Calculated properties

cubic Fe3Al (100)/rhombohedral LiCoO2 (10-14) stack; r2SCAN+rVV10; d_min (film–substrate): 1.90 Å; interface dipole Δ: 0.217 eV
P4/mmm K2PtCl4(001) on Fm-3m KI(100); r2SCAN+rVV10; work of interfacial separation: 0.174 J/m2; d_min (film–substrate): 3.24 Å; interface dipole Δ: -2.39 eV
P-4m2 Ga2AsP(100) [zincblende (110)] on Pa-3 MgTe2(110); r2SCAN+rVV10; work of interfacial separation: 0.758 J/m2; d_min (film–substrate): 2.48 Å; interface dipole Δ: 0.667 eV
orthorhombic RuB2 (110)/tetragonal ZnGeAs2 (110) interface; r2SCAN+rVV10 with HSE06 band edges (remark: this method failed a lab check: a barrier's change between two metals on one substrate); ΦBn: 0.419 eV; ΦBp: 0.602 eV
Np2Ru3Si (R-3m); the RPA on formation and cohesion (on r2SCAN's orbitals); energy of formation from the elements within the RPA: -0.34 eV/atom
cubic SrO (100)/orthorhombic GeS (100) heterointerface, coincidence cell 3; r2SCAN+rVV10 with HSE06 band edges; valence band discontinuity ΔEv (positive if higher in SrO): -1.35 eV; conduction band discontinuity ΔEc (positive if higher in SrO): 1.74 eV
Ge2Ni2Pr (I4/mmm, No. 139); DFT-r2SCAN; E_f: -0.70 eV/atom
P63/mmc C(0001) on P4/nmm SnO(001); r2SCAN+rVV10; d_min (film–substrate): 3.80 Å; interface dipole Δ: -0.0423 eV
rhombohedral CuGaO2 (01-12)/cubic InP (110) heterointerface, coincidence cell 2; r2SCAN+rVV10 with HSE06 band edges; valence band discontinuity ΔEv (positive if higher in CuGaO2): -0.127 eV; conduction band discontinuity ΔEc (positive if higher in CuGaO2): 0.931 eV
Au3Pa (Fm-3m, No. 225); DFT-r2SCAN; shear modulus G: 16 GPa; Young's modulus E: 47 GPa
trigonal HfTe2 (0001)/cubic NiAl (110) stack, coincidence cell 2; r2SCAN+rVV10; work of interfacial separation: 0.541 J/m2; d_min (film–substrate): 2.66 Å; contact potential difference: 0.0507 eV
ZrO2 (001) (baddeleyite structure) covered by TiAl (101); r2SCAN+rVV10 (remark: this method failed a lab check: a work of adhesion's change between two substrates); work of separation (WoS): 2.05 J/m2; Wad (capped at 2γ_metal): 2.05 J/m2; equilibrium wetting angle θeq: 89.9 deg
Ir/ZrO2; r2SCAN with HSE06 band edges (remark: a learned potential made the glass; doubtful); ΦBp: 3.11 eV
tetragonal MgSiAs2 (110)/monoclinic MgMoO4 (110) stack; r2SCAN+rVV10; work of interfacial separation: 0.609 J/m2; d_min (film–substrate): 1.77 Å; interface dipole Δ: 1.50 eV
ML HfSe2 in contact with Al (100); r2SCAN+rVV10 with HSE06 band edges (remark: this method failed a lab check: a barrier's change between two contacts, against spectra); ΦBn: 0.272 eV; ΦBp: 0.864 eV
orthorhombic Sb2S3 (100)/tetragonal MgF2 (100) stack; r2SCAN+rVV10; work of interfacial separation: 0.198 J/m2; d_min (film–substrate): 2.82 Å; interface dipole Δ: -0.710 eV